{"formula": "cubic Ti-Ni compound Ti2Ni", "sg": "Fd-3m, no. 227", "case": "Sn_{Ni} center, 1 in 8", "xc": "DFT-LDA", "remark": "doubtful: it includes the strain energy of another functional's geometry", "substitution energy E_sub [eV]": 0.37}
{"formula": "akimotoite (MgSiO3)", "sg": "R-3, no. 148", "case": "H_{O} center, 1 in 42", "xc": "r2SCAN meta-GGA", "remark": "doubtful: the cell isn't fully relaxed", "substitution energy E_sub [eV]": 7.65}
{"formula": "six-layer hexagonal BaRuO3", "case": "La_{Ba} center (site 1 of 2), 1 in 6", "xc": "HSE06 hybrid DFT", "remark": "doubtful", "substitution energy E_sub [eV]": -2.31}
{"formula": "chalcopyrite ZnSiAs2", "sg": "I-42d", "case": "Ga substituting for Si, 1 in 8", "xc": "HSE06 hybrid DFT", "remark": "doubtful: it includes the strain energy of another functional's geometry", "substitution energy E_sub [eV]": 0.42}
{"formula": "Hf3Zr2C3N2", "sg": "Cm", "case": "H substituting for C (site 1 of 3), 1 in 9", "xc": "SCAN+rVV10", "remark": "doubtful: it includes the strain energy of another functional's geometry", "substitution energy E_sub [eV]": 1.69}
{"formula": "orthorhombic ZnSiO3", "sg": "Ibam, no. 72", "case": "Sb_{Si} center, 1 in 12", "xc": "AM05", "remark": "doubtful: it includes the strain energy of another functional's geometry", "substitution energy E_sub [eV]": 5.71}
{"formula": "triclinic ordered Ge3.5Si3.5C", "sg": "P1, no. 1", "case": "Co_{Si} center (site 2 of 7), 1 in 14", "xc": "rev-vdW-DF2", "remark": "doubtful: it includes the strain energy of another functional's geometry", "substitution energy E_sub [eV]": 0.57}
{"formula": "hexagonal MoSi2", "case": "Ir_{Si} center, 1 in 18", "xc": "DFT-LDA", "remark": "doubtful: it includes the strain energy of another functional's geometry", "substitution energy E_sub [eV]": 1.56}